Calculated properties

PBEsol run on CsK4CuO2Se (P4/mmm), As substituting for O (As_O), substituted fraction x = 1/8 finished: calculated largest Eg near the Fermi energy = 0.972 eV, calculated E_LUMO − E_HOMO = 0.000 eV
HSE12s run on BeTlSbCl6 (P3), 2D form, 1 layer thick finished: calculated bandgap energy = 4.0 eV
r²SCAN run on Mn3Co4Si (I4/mmm), Zn substituting for Mn (site 1 of 2), 1 in 12 finished: DOS within ~0.4 eV of EF = 0.637 states/eV per atom, electron spin polarization in an energy window around EF = 41.50 %, cell spin magnetic moment = 49.51 μB, highest spin magnetic moment among all atomic sites = 3.223 μB
HSE06 run on potassium metaniobate (Pm), Re substituting for Nb (Re_Nb), substituted fraction x = 1/6 finished: calculated largest Eg near the Fermi energy = 2.134 eV, calculated E_LUMO − E_HOMO = 0.000 eV
PBEsol run on SnSiGe2 (P3m1), Ga substituting for Si (next to 1 Ge and 3 Si), 1 in 8 finished: lattice parameter a = 4.071 Å, lattice parameter c = 13.77 Å, average distance from the dopant site to its 4 nearest neighbors = 2.450 Å, relative change in volume per atom = 0.338 %
HISS+SOC run on YAgSnTe3 (P21/m), (010) surface, 8.5 Å film finished: EA = 4.2 eV
PBEsol run on Mo3Rh5 (Amm2), neutral Mo vacancy (V_Mo) (site 3 of 3), supercell of 32 atoms, under molybdenum-rich conditions finished: defect formation energy = 2.7 eV
PBEsol run on Ti4InSiC2(11-20) surface (P-6m2), t_film = 4.6 Å finished: DOS within ~0.2 eV of EF = 0.670 states/eV per atom
r²SCAN run on NbRh2Al(110) surface (P4/mmm), t_film = 4.1 Å finished: DOS within ~0.2 eV of EF = 0.928 states/eV per atom
PBEsol run on rutile vanadium(IV) oxide(110) surface (P42/mnm), t_film = 6.4 Å finished: specific surface energy = 0.4 J m⁻²
HSE03 run on YPd2Sb(11-20) surface (P63/mmc), t_film = 11.3 Å finished: electron work function = 4.1 eV
HSE06 run on Hf4C2AsTe(11-20) surface (P-6m2), t_film = 3.4 Å finished: DOS within ~0.2 eV of EF = 0.426 states/eV per atom
HSE06 run on MnBeTe2 (Cm) (remark: not the ground state) finished: Debye temperature from elastic constants = 237.1 K
SG4 run on LiCl2 (P-1), (100) surface, 7.0 Å film finished: valence band maximum below the vacuum level = 7.2 eV
HSE06 run on Cd3SSe2(10-10) surface (P63mc), t_film = 3.7 Å finished: EA = 3.5 eV
PBEsol+D3 run on Bi2IBr5 (P1) finished: conduction-band effective mass = 0.65 m_e